DFT results

| Formula | Symmetry | Case | Theory | Remark | Result |
|---|---|---|---|---|---|
| trigonal VNbZr<sub>2</sub>Hf<sub>2</sub>N<sub>6</sub> | P3m1 | 1/1 SL | r²SCAN+rVV10 | not the ground state | density of states within about 0.4 eV of the Fermi level 0.444 states/eV per atom; largest spin moment on one atom 0.000 μB |
| orthorhombic CoFe<sub>6</sub>Mn | Amm2 | - | LDA | - | density of states within about 0.4 eV of the Fermi level 1.226 states/eV per atom; spin polarisation near the Fermi level 24.32 %; largest spin moment on one atom 2.207 μB |
| orthorhombic WSiGe | Cmme | 2/2 SL | r²SCAN+D3(BJ) | - | density of states within about 0.4 eV of the Fermi level 0.146 states/eV per atom |
| trigonal ordered MnNiSe<sub>0.5</sub>S<sub>0.5</sub>Te | P3m1 | 1/1 SL | LDA | - | density of states within about 0.4 eV of the Fermi level 0.594 states/eV per atom; spin polarisation near the Fermi level 12.30 %; largest spin moment on one atom 3.750 μB |
| monoclinic TaZrN<sub>2</sub> | C2/m | - | r2SCAN | - | density of states within about 0.4 eV of the Fermi level 0.325 states/eV per atom |
| tetragonal CuNiMn<sub>2</sub>Sb<sub>2</sub> | P-4m2 | - | SCAN | - | density of states within about 0.4 eV of the Fermi level 0.229 states/eV per atom; spin polarisation near the Fermi level 41.49 %; largest spin moment on one atom 4.094 μB |
| Hf2NbO8W | P1 | 1/1 superlattice | LDA | doubtful | density of states within about 0.4 eV of the Fermi level 0.346 states/eV per atom |
| monoclinic VTa<sub>2</sub>TiC<sub>2</sub> | Pm | - | optB88-vdW | - | density of states within about 0.4 eV of the Fermi level 0.463 states/eV per atom |
| trigonal ordered Na<sub>0.5</sub>Li<sub>0.5</sub>Ti<sub>2</sub>O<sub>3</sub> | P-3m1 | 2/2 SL | revPBE | doubtful: the average over energy may be far from the value at the Fermi level itself, and can even change the other way | density of states within about 0.4 eV of the Fermi level 0.348 states/eV per atom |
| TaVC2 | Imm2 | - | revPBE | - | density of states within about 0.4 eV of the Fermi level 0.812 states/eV per atom |
| Rh | Fm-3m | - | PBEsol | - | density of states within about 0.4 eV of the Fermi level 1.442 states/eV per atom |
| CdAg | P-6m2 | 1 + 1 superlattice | PBE | - | density of states within about 0.4 eV of the Fermi level 0.325 states/eV per atom; Drude plasma energy (mean over directions) 8.730 eV; Drude plasma energy (in the basal plane) 8.787 eV; Drude plasma energy (along c) 8.614 eV; resistivity times mean free path, ρλ (along c) 9.761 10⁻¹⁶ Ω m² |